Calculated properties

formula	symmetry	system	method	remark	result
MgGeO2	Cmc21, No. 36	[010] axis strained uniaxially by +0.75%	rev-vdW-DF2	-	cell volume per atom 12.1 Å³ per atom
Al3PAsSb	P3m1	at 6 GPa	PET-MAD-S 1.6 (machine-learned potential)	-	cell volume per atom 22.3 Å³ per atom
NaLiI6O16	P-4	-0.8% biaxial strain in the (100) plane	PET-OMat-S (machine-learned potential)	doubtful: the cells may differ in a second way, such as a distortion that only some of them made, so their differences needn't come from the stated change	cell volume per atom 16.4 Å³ per atom
Hf2Ba2N3H3	P-4m2, No. 115	-	LDA	-	calculated band gap 1.29 eV